With DFT (PBEsol), we obtain for B3N2As [P3m1] a formation energy of -0.22 eV/atom.

Calculations on TiNi3Zn2 [P4/mmm] with DFT (PBEsol) yield a formation energy of -0.32 eV/atom.

Calculations on LiCuInAlTe4 [I-4] with optB88-vdW yield a formation energy of -0.48 eV/atom.

With r2SCAN meta-GGA, we obtain for Mg7BeSe8 [P3m1] a formation energy of -1.38 eV/atom.

Calculations on Sr3AsBi [Pmmn] with DFT-LDA yield a formation energy of -1.08 eV/atom.

Calculations on B3Al2As4Sb [R3m] with r2SCAN+SOC yield a formation energy of -0.05 eV/atom.

Calculations on MgHg3S2SeTe [Cm] with HSE06 hybrid DFT yield a formation energy of -0.51 eV/atom.

Calculations on K2MgZnAu2Se4 [C222] with r2SCAN+D3(BJ) yield a formation energy of -0.94 eV/atom.